DFT results

Q: What does SOGGA give for AgNCO (P-1) (remark: doubtful: it includes the strain energy of another functional's geometry)?
A: The ΔEf is 0.4 eV/atom.

Q: What does OFR2 give for orthorhombic Ga2 Ta3 Zr1 (Fmm2) (remark: doubtful: it includes the strain energy of another functional's geometry)?
A: The ΔEf is -0.3 eV/atom.

Task: estimate the SevenNet-0 (machine-learned potential) result for TiWIr6 (P-6m2).
Answer: ΔEf -0.6 eV/atom

Q: What does MACE-MPA-0 (machine-learned potential) give for monoclinic bismuth tantalate (C2/m) (remark: doubtful: it includes the strain energy of another functional's geometry)?
A: The ΔEf is -2.1 eV/atom.

Q: What does MACE-MPA-0 (machine-learned potential) give for Cu2HgO3 (C2/m)?
A: The ΔEf is -0.4 eV/atom.

Q: What does hybrid DFT (HSE06) give for Pb2Cd3S3Se2 (R3m)?
A: The ΔEf is -0.6 eV/atom.

Task: estimate the r2SCAN+rVV10 result for orthorhombic Au5 Cu4 Pd1 (Cmmm).
Answer: ΔEf -0.1 eV/atom

Q: What does r2SCAN+SOC give for monoclinic Ca1 Ga1 Pd1 (P2₁/c) (remark: doubtful: it includes the strain energy of another functional's geometry)?
A: The ΔEf is -0.8 eV/atom.

Task: estimate the hybrid DFT (HSE06) result for orthorhombic Bi1 Cu2 In3 (Fmm2).
Answer: ΔEf 0.0 eV/atom

Task: estimate the PET-OMat-S (machine-learned potential) result for tetragonal Al5 Cu2 Ni2 Pt1 (P4mm).
Answer: ΔEf -0.5 eV/atom

Task: estimate the SG4 result for monoclinic Cd3 I3 Sb1 (Pm).
Answer: ΔEf -0.4 eV/atom

Task: estimate the r2SCAN+D3(BJ)-ATM result for tetragonal In1 Mg2 Pt2 Zn1 (P4̄m2).
Answer: ΔEf -0.6 eV/atom

Task: estimate the hybrid DFT (HSE06) result for Rb2CdGeO4 (I-4).
Answer: ΔEf -1.6 eV/atom

Task: estimate the DFT (r2SCAN) result for Pd3Ag2Sb (Cmmm).
Answer: ΔEf -0.2 eV/atom

Q: What does SevenNet-0 (machine-learned potential) give for cubic Li1 Rh1 Sb1 Sc1 (F4̄3m)?
A: The ΔEf is -0.8 eV/atom.

Q: What does PET-OMat-S (machine-learned potential) give for tetragonal Al2 Pt1 Ti1 (P4/mmm)?
A: The ΔEf is -0.8 eV/atom.

Q: What does DFT-PBEsol give for monoclinic Ge1 Se6 Sn5 (C2/m)?
A: The ΔEf is -0.4 eV/atom.

Task: estimate the PET-MAD-S 1.6 (machine-learned potential) result for rhombohedral C5 Ti2 W1 Zr2 (R3m) (R3m ordered phase, 12% dissimilar pairs).
Answer: ΔEf -0.8 eV/atom

Task: estimate the PET-OMat-S (machine-learned potential) result for SrBaSb (I4/mmm).
Answer: ΔEf -0.8 eV/atom

Task: estimate the OFR2 result for cubic Rh3 Sn1 Ta12 (Fm3̄) (remark: doubtful: it includes the strain energy of another functional's geometry).
Answer: ΔEf -0.2 eV/atom

Task: estimate the DFT-PBEsol result for tetragonal H5 K2 Sc1 (P4/mmm).
Answer: ΔEf -0.3 eV/atom

Q: What does DFT (r2SCAN) give for cubic Ag1 Ti7 (Fm3̄m)?
A: The ΔEf is 0.1 eV/atom.

Q: What does r2SCAN+D3(BJ) give for triclinic C₆H₁₄Fe₂N₄O₄Se₂ (P1̄)?
A: The ΔEf is -0.2 eV/atom.

Task: estimate the SCAN result for cubic Ni1 S1 Se1 (P2₁3) (remark: doubtful: it includes the strain energy of another functional's geometry).
Answer: ΔEf -0.3 eV/atom

In the lab, TaS2 (phase not stated) shows a formation enthalpy of -354 kJ/mol (298.15 K).
Q: What does DFT (LDA) give for 1T-TaS2 (P-3m1) (remark: doubtful: it includes the strain energy of another functional's geometry)?
A: The ΔEf is -1.2 eV/atom.

Task: estimate the MACE-MPA-0 (machine-learned potential) result for monoclinic As2 In5 P2 Sb1 (C2).
Answer: ΔEf -0.2 eV/atom

Experiment gives HfSi (Pnma) a formation enthalpy of -34 kcal/mol (298 K, listed as formation energy).
Q: What does r2SCAN+rVV10 give for orthorhombic hafnium monosilicide (Cmmm) (remark: doubtful: it includes the strain energy of another functional's geometry)?
A: The ΔEf is -0.5 eV/atom.

Q: What does hybrid DFT (HSE06) give for rhombohedral Cd2 Hg2 Mg1 Se5 (R3m)?
A: The ΔEf is -0.7 eV/atom.

Task: estimate the mBEEF result for Ti3NbMn4 (Fmmm) (remark: doubtful: it includes the strain energy of another functional's geometry).
Answer: ΔEf -0.1 eV/atom

Q: What does TM give for cubic Cu3 Nb1 (Fm3̄m)?
A: The ΔEf is 0.1 eV/atom.

Q: What does hybrid DFT (HSE06) give for tetragonal Ag1 Co2 Hf2 (P4/mbm)?
A: The ΔEf is 0.0 eV/atom.

Task: estimate the PET-OMat-S (machine-learned potential) result for cubic Ru3 V1 (Pm3̄m).
Answer: ΔEf -0.1 eV/atom